At the r²SCAN level, an O atom (bonded to 1 In and 2 Ga; 2.21 Å from the defect) at interstitial H (charge +1; as a hydroxyl; nearest metals Ga at 2.3 Å, Zn at 2.6 Å, Zn at 2.7 Å, Ga at 2.9 Å and In at 3.1 Å) in low-density amorphous structure of InGaZnO$_{4}$ at 5.53 grams per cubic centimetre (remark: not checked against measurements; a learned potential made the glass; without the cell's charged background, about 0.2 eV higher per unit of positive charge; with the core hole its sign may differ) shows an initial-state O 1s binding-energy shift (relative to its element's mean in the defect-free film) of 0.41 eV and an initial-state O 1s binding-energy shift (relative to the same atom without the defect) of 0.20 eV.

According to r²SCAN, an O atom (bonded to 3 In; 3.49 Å from the defect) at an O vacancy (charge 0; the missing O was bonded to 2 In and 1 Ga; nearest metals In at 1.6 Å, In at 1.8 Å, In at 2.7 Å, Ga at 2.8 Å and Ga at 3.4 Å) in amorphous indium gallium zinc oxide with an atomic ratio of In:Ga:Zn = 2:1:1 (remark: not checked against measurements; a learned potential made the glass; with the core hole its sign may differ) has an initial-state O 1s binding-energy shift (relative to its element's mean in the defect-free film) of -0.38 eV and an initial-state O 1s binding-energy shift (relative to the same atom without the defect) of -0.28 eV.

At the r²SCAN level, an O atom (bonded to 2 In and 2 Zn; 3.22 Å from the defect) at an O vacancy holding one H (charge -1; as H on metal; the missing O was bonded to 1 Ga and 2 Zn; nearest metals In at 1.6 Å, In at 1.8 Å, Zn at 1.9 Å, Zn at 3.5 Å and In at 3.6 Å) in amorphous indium gallium zinc oxide with an atomic ratio of In:Ga:Zn = 5:1:3 (remark: not checked against measurements; a learned potential made the glass; it may ionize in a larger cell; metals trap two of the electrons, and in HSE06 such forms are almost never as stable as charge +1; without the cell's charged background, about 0.2 eV higher per unit of positive charge; with the core hole its sign may differ) shows an initial-state O 1s binding-energy shift (relative to its element's mean in the defect-free film) of 0.25 eV and an initial-state O 1s binding-energy shift (relative to the same atom without the defect) of 0.00 eV.

At the r²SCAN level, an O atom (bonded to 4 In; 3.56 Å from the defect) at an O vacancy (charge +2; the missing O was bonded to 3 In; nearest metals In at 2.2 Å, In at 2.3 Å, In at 2.3 Å, In at 3.6 Å and In at 3.6 Å) in amorphous ternary oxide containing indium and gallium in a mole ratio of 3 to 1 (remark: not checked against measurements; a learned potential made the glass; without the cell's charged background, about 0.2 eV higher per unit of positive charge; with the core hole its sign may differ) shows an initial-state O 1s binding-energy shift (relative to its element's mean in the defect-free film) of 0.21 eV and an initial-state O 1s binding-energy shift (relative to the same atom without the defect) of 0.08 eV.